Simulation summary

Within MS-B86bl, V<sub>4</sub>TaZr (space group I2<sub>1</sub>2<sub>1</sub>2<sub>1</sub>) (remark: doubtful: it includes the strain energy of another functional's geometry) is found to have an energy relative to the Pmma order of 0.885 meV/atom. Within WC, ordered Al<sub>0.5</sub>In<sub>0.5</sub> (space group Amm2) (remark: doubtful: it includes the strain energy of another functional's geometry) is found to have an energy relative to the Pmma order of 12.88 meV/atom. Within BEEF-vdW, ordered Sr<sub>1.5</sub>Ca<sub>1.5</sub>Zn (space group Pmm2) (remark: doubtful: it includes the strain energy of another functional's geometry) is found to have an energy relative to the Pmma order of -1.771 meV/atom. Within PET-MAD-S 1.6 (machine-learned potential), NiZr<sub>2</sub>Si (space group Amm2) is found to have an energy relative to the Pmma order of -92.52 meV/atom.